Computed values

Q: What does PET-OMat-S (machine-learned potential) give for InGaAl4N5As (#8)?
A: The VRH shear modulus G is 69.24 GPa, the Hill Young's modulus E$_{H}$ is 177.4 GPa, the highest Gamma-point phonon wavenumber of the calculated cell is 740.5 cm-1, the energy relative to the composition-weighted average of Ga$_{2}$Al$_{4}$N$_{5}$As and In$_{2}$Al$_{4}$N$_{5}$As in their Cm forms is -14.11 meV atom⁻¹, the Poisson's ratio ν$_{H}$ in the Hill approximation is 0.281 and the polycrystalline P-wave velocity is 7.047 km/s.

Q: What does DFT-PBEsol give for In2PbCl6 (R3) (remark: doubtful: two programs disagree under PBEsol)?
A: The electron band mass is 1.38 mₑ.

Q: What does DFT-r2SCAN give for Sc3NiAl5 (P-62m) (on the lattice of La3NiAl5)?
A: The mean nearest-neighbour distance is 2.815 angstrom and the mean first-shell distance at the Sc site is 2.791 angstrom.

Task: estimate the DFT-r2SCAN result for rutile WO$_{2}$ (P4$_{2}$/mnm) ((100) biaxial strain, ε$_{∥}$ = +1%, ε$_{⊥}$ = 0).
Answer: electronic density of states near the Fermi level (within about 0.2 eV) 0.260 states/eV per atom, polarization-averaged intraband plasma energy 4.035 eV, (ρλ)_avg over directions 17.34 10⁻¹⁶ Ω m², strain energy 4.477 meV atom⁻¹ and mean biaxial stress (tension positive) 6.413 GPa